Calculated properties

According to r²SCAN ΔSCF on r²SCAN+rVV10 geometries, a surface O atom (bonded to H and Zn, and to Sn of the adsorbate; 0.7 Å above the adsorbate-free surface's top heavy atom) beside the adsorbed product of the step O-H* + Sn(OMe)4 → O-Sn(OMe)3* + MeOH on hydroxyl-covered wurtzite-type ZnO(0001) bearing 5.6 bridge-bonded OH groups per square nanometer (surface coverage 0.92 nm⁻²) (remark: its lab check passed, but had no case like this; the slab has an unscreened polarization field; the product may have lower forms) has a final-state (screening) part of the O 1s shift (relative to the substrate's own line) of 1.06 eV.